Task: estimate the DFT-LDA result for Cd3In2SnO8 (cadmium indium tin oxide) in Cm, No. 8.
Answer: cell volume per atom 14 A^3/atom

Q: What does DFT (PBE) give for the (11-20) face of ZrRuN2 (zirconium ruthenium nitride) in R-3m, No. 166 (5.0 Å film)?
A: The electron work function is 4.1 eV.

Q: What does revPBE+D3(BJ) give for Li3AgF4 (lithium silver fluoride) in Im-3m, No. 229 (remark: doubtful: it includes the strain energy of another functional's geometry)?
A: The AgF–LiF mixing energy (Pm-3m endmembers as reference) is 159.7 meV/atom.

Task: estimate the DFT (PBE) result for V_{F}^× in CaClF in P6_3/mmc, No. 194 (24-atom cell).
Answer: total spin magnetic moment of the cell 1 μ_B and maximum local spin moment 0.054 μ_B

Q: What does PET-OMat-S (machine-learned potential) give for the (111) surface of MgZr3 in Pm-3m (7.7 Å film)?
A: The specific surface energy is 1.4 J/m².

Q: What does DFT-LDA give for intermetallic K2Ba3Sr3 in R3m, No. 160 (remark: doubtful: it includes the strain energy of another functional's geometry)?
A: The heat of formation is 0.1 eV atom⁻¹.

Task: estimate the r2SCAN meta-GGA result for the (11-20) face of InGaZnO4 (indium gallium zinc oxide) in R3m, No. 160 (8.2 Å film).
Answer: specific surface energy 1.2 J/m²

Q: What does r²SCAN+rVV10 give for GeSeTh in I4/mmm, No. 139 (remark: doubtful)?
A: The electronic DOS in a window of about ±0.4 eV centered on the Fermi energy is 0.172 states/eV per atom.